Simulation summary

D022-TiGa3
functional: r2SCAN+rVV10
density: 6.98 g/cm^3
decomposition energy (negative if stable): -42 meV/atom
atomization energy per atom: 3.92 eV/atom
DOS at the Fermi level: 0.32 per eV per atom